{"compound": "hexagonal Pd2Si", "space_group": "P-62m", "system": "dissolved La, rich limits set by the pure elements or spontaneous vacancies, ignoring other compounds", "method": "PBEsol on r2SCAN geometries", "remark": "the same calculation in r2SCAN missed its lab check; this route is in doubt", "Q (V_Pd mechanism, equilibrium, Pd-rich, from the most stable site) [eV]": 4.22, "activation energy for Pd-vacancy-mediated diffusion at equilibrium under Si-rich conditions, referenced to the most stable site [eV]": 1.46}